DFT results

Compound  Symmetry  System  Method  Remark  Result
A-type Y2O3  P-3m1  N substituting for O (6-fold site), 16.7% N  DFT-r2SCAN  -  net magnetic moment of the simulation cell (spin only) 1.001 μB
ordered Zr0.5Ti0.5S2  P-3m1, no. 164  neutral Zr interstitial, 24-atom supercell at +1% (0001) epitaxial strain  PBE+D3(BJ)  doubtful: the moment doesn't fit the electron count, so bands are partly filled on this k-mesh  net magnetic moment of the simulation cell (spin only) 0.616 μB; maximum local spin moment 0.119 μB
defect chalcopyrite CdAl2S4  I-4  neutral Al vacancy (site 1 of 2), 35-atom cell  DFT-PBEsol  -  net magnetic moment of the simulation cell (spin only) 0.999 μB; maximum local spin moment 0.123 μB
InAlAs2  R3m  Sn substituting for As (next to 1 Al and 3 In), 25% Sn  DFT-HSE06  doubtful  net magnetic moment of the simulation cell (spin only) 0.000 μB; maximum local spin moment 0.000 μB
Sr2TiO4  Immm  neutral O vacancy (site 3 of 3), under -0.75% of biaxial strain in the (100) plane, 35-atom cell  PBEsol+U  -  net magnetic moment of the simulation cell (spin only) 2 μB; maximum local spin moment 0.432 μB
ordered Cd0.5Zn0.5S  P3m1, no. 156  neutral Cd-site vacancy (site 3 of 4), 48-atom simulation cell  DFT (LDA)  doubtful: the moment doesn't fit the electron count, so bands are partly filled on this k-mesh  net magnetic moment of the simulation cell (spin only) 1.54 μB; maximum local spin moment 0.344 μB
ordered Ga1.5Al0.5BP3  Cm, no. 8  neutral Ga-site vacancy (site 1 of 2), 36-atom simulation cell  TASK  doubtful  net magnetic moment of the simulation cell (spin only) 0.222 μB; maximum local spin moment 0.042 μB
Heusler VMn2Al  Fm-3m, no. 225  Al-site Ga, 25% Ga doping  RPBE  doubtful  net magnetic moment of the simulation cell (spin only) 7.979 μB; maximum local spin moment 1.586 μB